Relaxed structures from a DFT study of (2,4-dimethylpentadienyl)(ethylcyclopentadienyl)ruthenium adsorbed on amorphous Si3N4 with 4.3 NH2 and 4.3 NH per nm²

They can include metastable forms and reference structures, such as a clean host or a free molecule. Learned potentials proposed many of the starting structures, and made any amorphous part.

A slab (C14H48N46RuSi31), relaxed in r2SCAN+rVV10 with the first 39 atoms held:
140
Lattice="10.7284 0 0 0.5929 10.8538 0 0 0 33" pbc="T T F"
H 2.188 4.547 5
H 5.754 2.33 5.18
H 10.494 4.261 5.169
H 3.997 7.335 5.398
H 6.981 8.052 5.417
H 3.483 2.948 5.589
H 6.258 10.457 5.727
H 5.228 4.859 5.786
Si 1.007 4.577 5.898
H 1.956 8.568 6.009
H 10.335 1.802 6.179
N 3.734 6.919 6.282
Si 5.192 1.868 6.478
N 3.711 2.662 6.536
N 8.811 6.255 6.483
H 2.967 10.382 6.474
N 5.474 0.144 6.553
H 8.732 0.884 6.606
H 11.187 8.916 6.608
N 0.959 6.191 6.706
Si 7.428 7.49 6.714
N 8.138 0.096 6.828
Si 4.791 5.75 6.882
Si 2.231 7.385 6.867
N 10.335 8.554 7.019
N 1.193 3.546 7.276
Si 10.277 6.88 7.401
N 3.258 10.443 7.433
Si 10.619 2.415 7.501
N 6.178 6.616 7.522
Si 6.697 0.455 7.707
N 6.376 2.136 7.84
Si 2.889 3.427 7.774
Si 9.291 9.658 7.783
Si 8.696 4.95 7.914
N 7.897 8.588 7.904
N 9.094 3.269 7.985
N 3.942 4.813 8.137
N 2.371 7.853 8.543
Si 2.263 0.796 8.618
N 0.54 1.137 8.559
Si 3.487 9.26 8.627
Si 7.497 3.029 8.838
N 9.795 5.968 8.782
N 7.275 4.74 8.894
N 3.064 2.27 9.013
N 4.981 8.625 8.996
Si 6.64 8.917 9.04
Si 6.425 6.199 9.216
N 7.103 10.531 9.343
N 9.647 10.524 9.314
Si 3.919 5.093 9.824
N 3.432 10.558 9.805
Si 10.526 0.274 9.898
Si 1.968 7.061 10.101
N 7.034 7.59 10.103
N 5.012 6.282 10.246
N 2.296 5.337 10.277
Si 10.031 5.748 10.437
N 7.79 2.457 10.458
Si 8.428 10.337 10.507
Si 3.646 2.455 10.641
N 4.633 3.793 10.607
Si 4.707 7.943 10.611
N 0.967 9.688 10.61
N 11.109 7.055 10.746
N 10.517 4.113 10.787
N 3.038 7.989 11.141
N 4.74 1.272 11.247
N 10.486 1.365 11.267
Si 9.436 2.78 11.274
Si 4.382 10.705 11.261
Si 1.427 4.258 11.396
Si 10.641 8.576 11.414
N 8.964 8.863 11.367
Si 6.456 1.77 11.537
H 5.101 4.026 11.477
N 8.732 6.027 11.515
Si 7.923 7.512 11.547
N 2.227 2.717 11.633
N 5.265 9.276 11.585
Si 2.148 9.368 11.834
N 7.389 0.385 11.896
Si 1.265 1.394 12.249
H 8.586 5.323 12.23
N 2.95 10.832 12.311
H 5.763 9.115 12.455
H 7.844 10.662 12.714
N 6.22 2.858 12.831
N 9.046 3.242 12.907
H 0.948 5.918 12.934
N 0.865 8.797 12.869
N 1.273 4.958 12.968
N 7.054 7.657 13.042
H 6.956 3.454 13.179
H 6.414 6.916 13.305
H 5.427 2.758 13.44
H 9.901 3.562 13.364
H 4.196 6.172 13.437
H 8.675 2.484 13.469
H 2.091 4.942 13.565
H 1.005 8.095 13.583
H 3.655 7.858 13.799
H 7.637 7.867 13.842
N 0.742 1.708 13.865
H 4.172 4.47 14.038
H 10.679 1.135 14.132
C 4.307 5.519 14.295
H 1.474 1.557 14.547
C 3.432 8.097 14.831
H 10.667 6.565 14.898
H 2.69 8.884 14.931
H 7.051 4.569 15.324
C 5.26 5.755 15.335
H 1.25 4.229 15.511
H 9.691 8.71 15.659
H 5.596 3.674 15.752
C 4.447 8.115 15.828
H 0.707 8.828 15.841
C 6.105 4.631 15.875
C 10.666 6.801 15.966
C 5.355 7.025 15.985
Ru 3.309 6.291 16.064
C 10.549 8.302 16.195
C 1.624 4.86 16.306
H 9.77 6.308 16.367
H 5.135 10.041 16.463
C 1.131 6.16 16.608
H 6.032 7.078 16.833
C 4.502 9.229 16.838
H 6.338 4.766 16.933
H 3.506 9.644 16.998
C 2.672 4.542 17.226
H 3.227 3.617 17.259
H 10.419 8.529 17.256
C 1.893 6.66 17.715
H 4.903 8.9 17.798
C 2.838 5.658 18.102
H 1.757 7.619 18.192
H 3.532 5.724 18.926

A slab (C14H48N46RuSi31), relaxed in r2SCAN+rVV10 with the first 39 atoms held:
140
Lattice="10.7284 0 0 0.5929 10.8538 0 0 0 33" pbc="T T F"
H 2.188 4.547 5
H 5.754 2.33 5.18
H 10.494 4.261 5.169
H 3.997 7.335 5.398
H 6.981 8.052 5.417
H 3.483 2.948 5.589
H 6.258 10.457 5.727
H 5.228 4.859 5.786
Si 1.007 4.577 5.898
H 1.956 8.568 6.009
H 10.335 1.802 6.179
N 3.734 6.919 6.282
Si 5.192 1.868 6.478
N 3.711 2.662 6.536
N 8.811 6.255 6.483
H 2.967 10.382 6.474
N 5.474 0.144 6.553
H 8.732 0.884 6.606
H 11.187 8.916 6.608
N 0.959 6.191 6.706
Si 7.428 7.49 6.714
N 8.138 0.096 6.828
Si 4.791 5.75 6.882
Si 2.231 7.385 6.867
N 10.335 8.554 7.019
N 1.193 3.546 7.276
Si 10.277 6.88 7.401
N 3.258 10.443 7.433
Si 10.619 2.415 7.501
N 6.178 6.616 7.522
Si 6.697 0.455 7.707
N 6.376 2.136 7.84
Si 2.889 3.427 7.774
Si 9.291 9.658 7.783
Si 8.696 4.95 7.914
N 7.897 8.588 7.904
N 9.094 3.269 7.985
N 3.942 4.813 8.137
N 2.371 7.853 8.543
Si 2.259 0.794 8.616
N 0.537 1.137 8.563
Si 3.484 9.261 8.629
Si 7.495 3.03 8.839
N 9.807 5.956 8.787
N 7.274 4.742 8.893
N 3.077 2.259 8.994
N 4.977 8.625 8.996
Si 6.636 8.917 9.037
Si 6.423 6.201 9.215
N 7.099 10.53 9.344
N 9.641 10.515 9.318
Si 3.916 5.099 9.822
N 3.422 10.558 9.809
Si 10.52 0.268 9.897
Si 1.961 7.07 10.099
N 7.032 7.591 10.096
N 5.011 6.283 10.249
N 2.289 5.348 10.262
N 7.786 2.462 10.46
Si 10.042 5.742 10.452
Si 8.419 10.333 10.513
Si 3.651 2.446 10.619
N 4.627 3.793 10.598
Si 4.702 7.945 10.613
N 0.962 9.683 10.61
N 10.532 4.114 10.849
N 11.108 7.058 10.761
N 3.032 7.992 11.142
N 4.739 1.268 11.237
N 10.474 1.352 11.271
Si 9.432 2.772 11.279
Si 4.376 10.706 11.263
Si 1.477 4.262 11.399
Si 10.631 8.578 11.419
N 8.952 8.858 11.38
Si 6.446 1.772 11.542
H 5.072 4.028 11.479
N 8.732 6.027 11.514
Si 7.903 7.505 11.549
N 2.219 2.687 11.573
N 5.258 9.278 11.586
Si 2.145 9.369 11.834
N 7.382 0.388 11.897
Si 1.265 1.397 12.225
H 8.532 5.296 12.188
N 2.941 10.831 12.319
H 5.781 9.117 12.441
H 7.871 10.684 12.733
N 6.186 2.847 12.847
N 8.989 3.194 12.91
N 1.672 4.989 12.945
N 0.858 8.819 12.876
H 1.479 5.976 13.026
N 6.985 7.602 13.012
H 6.901 3.464 13.198
H 6.278 6.889 13.151
H 8.561 2.429 13.422
H 5.343 2.798 13.394
H 9.818 3.464 13.43
H 0.955 8.15 13.625
N 0.773 1.833 13.828
H 1.352 4.482 13.759
H 9.996 6.509 13.763
H 7.532 7.682 13.87
H 10.701 1.308 14.159
H 9.457 9.606 14.221
H 1.516 1.722 14.507
C 9.907 6.307 14.82
H 7.749 9.761 14.837
H 7.973 5.207 14.9
C 8.775 9.498 15.062
C 8.823 5.618 15.424
H 0.582 10.095 15.574
H 1.035 7.197 15.715
H 6.44 8.856 15.717
C 10.828 6.672 15.849
Ru 8.888 7.666 16.245
C 9.336 9.776 16.342
H 10.079 0.586 16.522
C 6.787 8.15 16.458
C 10.723 10.347 16.46
H 6.087 7.332 16.622
H 8.413 2.856 16.783
C 9.056 5.544 16.837
C 10.304 6.2 17.09
H 11.246 9.986 17.347
C 8.656 9.398 17.54
H 7.177 4.889 17.586
C 7.498 8.565 17.626
C 8.594 3.272 17.777
C 8.24 4.762 17.814
H 9.649 3.12 18.013
H 10.779 6.293 18.056
H 7.996 2.706 18.494
H 9.195 9.564 18.47
H 8.397 5.156 18.821
H 6.673 7.029 18.878
C 7.137 8.01 18.977
H 6.409 8.665 19.466
H 8.006 7.922 19.632
